Computed values

gas-phase dissociative ionization e⁻ + AlMe(OiPr) → Al(OiPr)⁺ + CH3 + 2 e⁻ by r2SCAN-D4//ωB97X-D3(BJ) (remark: not checked against measurements) => thermochemical threshold at 0 K 9.79 eV
gas-phase ion-pair formation e⁻ + HfMe(NMe2) → Hf(NMe2)⁺ + CH3⁻ + e⁻ by CCSD(T)//ωB97X-D3(BJ) (remark: not checked against measurements; the spin-orbit correction may lower a closed shell slightly too much; spin-contaminated) => thermochemical threshold at 0 K 8.93 eV
the gas-phase ion-pair formation e⁻ + TiEtCl3 → TiCl3⁻ + C2H5⁺ + e⁻ by PBE0-D3(BJ)//ωB97X-D3(BJ) (remark: not checked against measurements) => thermochemical threshold at 0 K 8.16 eV
dissociative electron ionisation of isolated CF₃OO (products: CF₃, O₂⁺, 2 e⁻), parent molecule: trifluoromethylperoxyl radical by PBE0-D3(BJ)//ωB97X-D3(BJ) (remark: not checked against measurements) => thermochemical threshold at 0 K 13.90 eV
gas-phase dissociative electron attachment e⁻ + CrCp → Cr⁻ + Cp by PBE0-D3(BJ)//ωB97X-D3(BJ) (remark: not checked against measurements) => thermochemical threshold at 0 K 1.95 eV
gas-phase dissociative ionization e⁻ + InMe2Et → InMe2⁺ + C2H5 + 2 e⁻ by PBE0-D3(BJ)//ωB97X-D3(BJ) (remark: not checked against measurements) => thermochemical threshold at 0 K 8.15 eV
gas-phase ion-pair formation e⁻ + HtBu-amd → (CH3)3CNHC(CH2)NC(CH3)3⁺ (rearranged) + H⁻ + e⁻, parent molecule: N,N'-di-tert-butylacetamidine by r2SCAN-D4//ωB97X-D3(BJ) (remark: not checked against measurements) => thermochemical threshold at 0 K 9.06 eV
the gas-phase dissociative ionization e⁻ + TeHPh → TePh⁺ + H + 2 e⁻ by r2SCAN-D4//ωB97X-D3(BJ) (remark: not checked against measurements) => thermochemical threshold at 0 K 10.36 eV
gas-phase electron–SiHFClI collision process yielding the SiFClI⁺ fragment ion, a neutral H atom and 2 free electrons by B2GP-PLYP-D3(BJ)//ωB97X-D3(BJ) (remark: not checked against measurements) => thermochemical threshold at 0 K 11.54 eV
the gas-phase dissociative electron attachment e⁻ + MgCpBr → MgBr + Cp⁻ by B2GP-PLYP-D3(BJ)//ωB97X-D3(BJ) (remark: not checked against measurements) => thermochemical threshold at 0 K 1.74 eV
the gas-phase dissociative electron attachment e⁻ + 4-CF3C6H4NH2 → C7H5F3N⁻ (SMILES [NH]c1ccc(C(F)(F)F)cc1) + H, parent molecule: 4-(trifluoromethyl)aniline by PBE0-D3(BJ)//ωB97X-D3(BJ) (remark: not checked against measurements) => thermochemical threshold at 0 K 1.72 eV
the gas-phase dissociative ionization e⁻ + AlMe3(NHMe2) → AlMe2(NHMe2) + CH3⁺ + 2 e⁻ by ωB97M-V//ωB97X-D3(BJ) (remark: not checked against measurements) => thermochemical threshold at 0 K 13.56 eV